We ran r2SCAN molecular dynamics on the recoil ejection of AlF2 from the surface of rearranged form of amorphous Al2O3 with OH, then modified (added HF: 5.4 per nm²) (kick along the outward normal to the group AlF2 as a whole, which has 2 Al-O and 1 Al-F bonds to the surface and whose Al lies 1.29 Å below the highest atom, 1.11 nm² cell at 0 K, one trajectory after a recoil of 10.2 eV) (remark: may be off, as the trajectory didn't conserve energy well; a learned potential made the glass) and found that its polar emission angle of AlF₃(OH₂) on clearing the surface is 44 deg, its lateral center-of-mass kinetic energy of AlF₃(OH₂) upon detachment from the surface is 0.63 eV, its internal kinetic energy E_kin,int of AlF₃(OH₂) on clearing the surface is 0.96 eV, its instantaneous kinetic energy of the substrate atoms as the AlF₃(OH₂) breaks clear is 2.14 eV and its max. displacement in the slab as the AlF₃(OH₂) group gets clear is 2.64 Å.